Ga2Ni2Sc3Lu (I4mm) by SevenNet-0 (machine-learned potential) -> average volume per atom 18.0 Å³ per atom
Al8PAs5Sb2 (Cm), neutral arsenic vacancy defect (site 4 of 5), cell size N_atoms = 32 by DFT-LDA (remark: doubtful) -> cell spin magnetic moment 0.111 μB, largest on-site spin moment 0.011 μB